Simulation summary

Pb7BeSn24Te32 (R3m); DFT (r2SCAN); shear modulus 19 GPa; Young's modulus 46 GPa
La6Ge3N2 (I4/mmm); DFT (r2SCAN); shear modulus 29 GPa; Young's modulus 76 GPa
Zr2Co3Si5 (Ibam); DFT (r2SCAN); shear modulus 97 GPa; Young's modulus 248 GPa
BaCuN (C2/c); DFT (r2SCAN); shear modulus 23 GPa; Young's modulus 60 GPa
ternary skutterudite Ge3Ir2S3; DFT (r2SCAN); shear modulus 87 GPa; Young's modulus 215 GPa
rocksalt ZrN; DFT (r2SCAN); shear modulus 158 GPa; Young's modulus 396 GPa [experiment: shear modulus 159 GPa (NaCl type), Young's modulus 510 GPa (fcc)]
Nb8TiLu7C16 (P-1); DFT (r2SCAN); shear modulus 176 GPa; Young's modulus 418 GPa
TiHf2N3 (P-3m1); DFT (r2SCAN); shear modulus 176 GPa; Young's modulus 436 GPa
Hf6NiGa2 (P-62m); r²SCAN+rVV10; shear modulus 75 GPa; Young's modulus 189 GPa
IrCa2 (I4/mcm); DFT (r2SCAN); shear modulus 27 GPa; Young's modulus 70 GPa
Ni3MgY8F32 (C2/m); r²SCAN+U; shear modulus 41 GPa; Young's modulus 108 GPa
PbPt2O4 (P-1); DFT (r2SCAN); shear modulus 57 GPa; Young's modulus 146 GPa
In4PdMg (I4/mcm); DFT (r2SCAN); shear modulus 23 GPa; Young's modulus 62 GPa
CrAlO3 (P2_1/m); DFT (r2SCAN); shear modulus 81 GPa; Young's modulus 209 GPa
WMgO4 (Cmmm); DFT (r2SCAN); shear modulus 85 GPa; Young's modulus 217 GPa
Sn3In2ZnAu4 (P3m1); DFT (r2SCAN); shear modulus 10 GPa; Young's modulus 27 GPa
AlB2-type NbB2 (P6/mmm); DFT (r2SCAN); shear modulus 212 GPa; Young's modulus 514 GPa [experiment: Young's modulus 630 GPa]
Al3CuSc3Si2 (P-62m); DFT (r2SCAN); shear modulus 74 GPa; Young's modulus 179 GPa
CaRa3O4 (C2/m); DFT (r2SCAN); shear modulus 34 GPa; Young's modulus 86 GPa
KTe2F9 (P-1); r²SCAN+rVV10; shear modulus 12 GPa; Young's modulus 30 GPa
K6HgCl8 (Fm-3m); r²SCAN+rVV10; shear modulus 9 GPa; Young's modulus 24 GPa
Bi8S3 (R-3m); r²SCAN+rVV10; shear modulus 19 GPa; Young's modulus 48 GPa
ThIr (Cmcm); DFT (r2SCAN); shear modulus 22 GPa; Young's modulus 64 GPa
V6OsBiSr4O22 (P1); DFT (r2SCAN); shear modulus 36 GPa; Young's modulus 94 GPa
Li2CsBS3 (Pnma); r²SCAN+rVV10; shear modulus 13 GPa; Young's modulus 33 GPa
ZnCdMg6O8 (P4/mmm); DFT (r2SCAN); shear modulus 105 GPa; Young's modulus 261 GPa
V4Ni2O9 (P-3c1); r²SCAN+rVV10; shear modulus 85 GPa; Young's modulus 227 GPa
NaRh4Ge6 (I-42m); DFT (r2SCAN); shear modulus 64 GPa; Young's modulus 166 GPa
Ni3La7 (P6_3mc); DFT (r2SCAN); shear modulus 6 GPa; Young's modulus 17 GPa
Pt2Ge5 (C2/c); DFT (r2SCAN); shear modulus 55 GPa; Young's modulus 144 GPa
Rh4CaGe6 (I-42m); DFT (r2SCAN); shear modulus 64 GPa; Young's modulus 167 GPa
Sr4OF6 (P42/nmc); DFT (r2SCAN); shear modulus 30 GPa; Young's modulus 79 GPa